DFT results

Task: estimate the optB86b-vdW result for a 4-layer stack of GaS in AbbA BccB CaaC AbbA stacking (sites lettered from the bottom, anions in capitals) (remark: not checked against measurements).
Answer: cell parameter a (kept at the isolated-layer value) 3.592 Å, E$_b$ per interface 19.26 meV/Å², electrostatic potential difference (vacuum above minus vacuum below) -48.0 mV and 2D polarization P$_z$ (+z upward, normal to the layers) -0.425 pC/m

Task: estimate the DFT-r2SCAN result for an O atom (bonded to 2 In and 2 Zn; 2.89 Å from the defect) at interstitial H (charge +1; as a hydroxyl; nearest metals Ga at 2.5 Å, Ga at 2.6 Å, Ga at 2.7 Å, In at 2.8 Å and Zn at 2.8 Å) in amorphous InGaZnO$_4$ cooled from the melt at 270 K/ps (remark: not checked against measurements; a learned potential made the glass; without the cell's charged background, about 0.2 eV higher per unit of positive charge; with the core hole its sign may differ).
Answer: ΔE$_B$(O 1s, initial state) with respect to the pristine-film O average -0.34 eV and initial-state ΔBE(O 1s) vs. the same atom without the defect 0.03 eV

Q: What does PW6B95-D3(BJ)//ωB97X-D3(BJ) give for the reactant complex of the gas-phase insertion MoCl4 + SiH2 → Mo(SiH2Cl)Cl3 (triplet) (remark: not checked against measurements)?
A: The enthalpy relative to the separated reactants at 298 K is -110.2 kJ/mol.

Q: What does DFT-r2SCAN give for Cu interstitial in a-La$_2$Hf$_2$O$_7$ (charge +2, mean over cells' lowest sites) (remark: this method missed its lab check; a learned potential made the glass)?
A: The shortest interatomic distance from Cu is 1.88 Å.

Task: estimate the rev-vdW-DF2 result for a 4-layer stack of MoS2 in AbA BcB AbA BcB stacking (sites lettered from the bottom, anions in capitals, doped by two symmetric gates, carriers at 300 K, atoms held fixed, steps are vacuum above minus below, each extrapolated to the plane midway between the outermost atoms) (remark: the same calculation in r2SCAN+rVV10 missed its lab check).
Answer: Δφ (3×10¹³ electrons/cm²) -32.4 mV

Task: estimate the B2GP-PLYP-D3(BJ)//ωB97X-D3(BJ) result for the gas-phase dissociative electron attachment e⁻ + Se(SiMe3)F → SeF⁻ + SiMe3 (remark: not checked against measurements).
Answer: reaction threshold energy from thermochemistry at 0 K 1.15 eV

Q: What does HSE06 (relaxed in HSE06) give for (O$_2$)_i in amorphous In–Ga–Zn–O (In:Ga:Zn = 2:3:1) (at a site beside a void where it rests at charge 0 as a triplet O2 molecule, with O bonded to no metal, and O bonded to no metal) (remark: a learned potential made the glass; not checked against measurements, and a related check on crystals missed; one site in one model; includes a lasting rearrangement of the glass)?
A: The effective correlation energy U is 0.03 eV.

Task: estimate the DFT-r2SCAN result for the ($\mathrm{B_{Si}}$ + $\mathrm{Na_{i}}$) complex in alpha-quartz silica [P3$_2$21] (charge +1, C1 symmetry, local vibrational mode: the highest of 4) (remark: its lab check passed, but had no case like this).
Answer: vibrational frequency in the harmonic approximation 1398 1/cm and harmonic LVM frequency for ¹⁰B instead of ¹¹B at the defect B site 1440 1/cm

Q: What does transition-state theory on rev-vdW-DF2//r2SCAN+rVV10 (no better than guessing on published processes) give for the initial uptake of bis(cyclopentadienyl)cobalt with no inhibitor on bare W(110) versus amorphous SiO2 with 4.1 OH per nm² (precursor at 10 Pa) (remark: this method missed its lab check on sticking probabilities; first steps on ideal surfaces, not a film's selectivity; one patch of a glass that a learned potential made; the slab has a lower form; this approach missed its lab check on selectivity; uptake on W(110) may be too high)?
A: The log10 uptake rate on W(110) minus log10 uptake rate on SiO$_2$ at 150 °C is 11.5, the log10 uptake rate on W(110) minus log10 uptake rate on SiO$_2$ at 250 °C is 9.1 and the log10 uptake rate on W(110) minus log10 uptake rate on SiO$_2$ at 350 °C is 7.5.

Task: estimate the r2SCAN+rVV10 result for pseudomorphic ruthenium on iridium (111) (3 monolayers).
Answer: work function Φ 5.08 eV, minimum first-layer–substrate Ir distance 2.68 Å, Bader charge q per atom, first atomic layer 0.11 e, magnitude of the Hirshfeld spin population N↑ − N↓ per atom in the top layer 0.00 μB and surface d-band center vs. E$_F$, top layer -1.57 eV

Task: estimate the r2SCAN+rVV10 result for a 6-atom W cluster on bare WC(0001), ending in W (unreacted with the surface) (remark: this method missed its lab check; a larger cell may hold a lower, longer shape).
Answer: energy of the heaped or upright form less the flat-lying form 1.12 eV

Task: estimate the rev-vdW-DF2//r2SCAN+rVV10 result for MeOH adsorbed on Si0.5Ge0.5(100)-(2×1), with one Cl on each dimer atom (coverage 0.82 per nm², intact) (remark: not checked against measurements; one random arrangement of the alloy).
Answer: adsorption energy (negative if bound) -0.28 eV

Q: What does r2SCAN+rVV10 give for the reaction Zr(acac)* + Hacac(g) → Zr(acac)2* + H* (on O) at a top Zr atom (originally bonded to 6 O) on bare monoclinic ZrO2(-111) (1.33 nm² cell) (remark: not checked against measurements; a state may be metastable; crowded by its periodic images)?
A: The ΔE of ligand uptake is -2.16 eV.

Task: estimate the harmonic transition-state theory on RPBE//rev-vdW-DF2 result for the reaction SiClN(C(CH3)(NCH3))(CH3)* → Me-amd* + SiCl* on Sc/Si-terminated ScSi(010) (axes c < a < b) (Me-amd: N,N'-dimethylacetamidinate) (remark: the program warned about an electronic state; a bond is so stretched that an adsorbate may be little more than its pieces; the barrier may be far too high, as the path may not begin at the reactant's lowest pose; no saddle was found on the path; further bonds break past the saddle).
Answer: 300 °C reverse rate constant per site at unit coverages, log10(k/s⁻¹) -5.0

Task: estimate the DFT-PBEsol result for wurtzite Ga$_{0.75}$Sc$_{0.25}$N containing 8.33 at.% gadolinium relative to total cations (stress-free, one quasi-random Ga32Sc12Gd4N48 cell, single domain) (remark: not checked against measurements).
Answer: C$_{11}$ 255 GPa, C$_{12}$ 135 GPa, C$_{13}$ 115 GPa, C$_{33}$ 214 GPa and C$_{44}$ 68 GPa

Q: What does rev-vdW-DF2//r2SCAN+rVV10 give for 2,2,6,6-tetramethyl-3,5-heptanedione (enol) adsorbed on clean Ru(0001) (1.57 nm² cell) (remark: this method missed its lab check on desorption)?
A: The molecular E$_{ads}$, negative for exothermic adsorption is -1.90 eV.